When a nanosheet of ordered PbS0.5Se0.5 is calculated with WC (remark: doubtful), the softest optical mode frequency at q = 0 (negative if unstable) is 27.54 cm⁻¹.
When ordered Sc0.875In0.125N (No. 10) (biaxially strained by +3% in the (001) plane) is calculated with DFT (PBE), the longest N–neighbour distance in the first coordination sphere is 2.389 Å and the perpendicular strain ε⊥ along the (001) normal is -1.312 %.
We ran PET-OMat-S (machine-learned potential) on ordered RuGe0.25Si0.75 (No. 146) and found that its volume is 13.6 Å³/atom.
We ran LAK on the Cd-Bi compound Cd3Bi2 (No. 224) (remark: doubtful: it includes the strain energy of another functional's geometry) and found that its ΔHf is 0.16 eV/atom.
When GaB3P4 (Amm2) (Imm2 order) is calculated with DFT (PBEsol), the total energy with respect to the P-43m-ordered phase is 9.230 meV per atom.
We ran DFT (PBEsol) on Ba2Br3Fe4P3 (No. 38) (-1.5% [100] uniaxial strain) and found that its lattice constant a is 5.097 Å, its lattice constant b is 7.734 Å, its length of lattice vector c is 13.39 Å, its density is 5.227 g cm⁻³, its mean NN distance is 2.456 Å and its minimum distance from P to its nearest neighbors is 2.218 Å.
We ran DFT (PBEsol) on PbSnHf2O6 (P4/mmm) (remark: doubtful) and found that its directionally averaged hole effective mass (harmonic mean) is 0.427 m_0.
When Bi2GeS7Sb2 (No. 164) is calculated with rev-vdW-DF2, the density is 5.450 g cm⁻³, the mean NN distance is 2.733 Å, the lattice constant a is 3.951 Å, the length of lattice vector c is 21.61 Å and the mean first-shell distance ⟨R⟩ for the S site is 2.809 Å.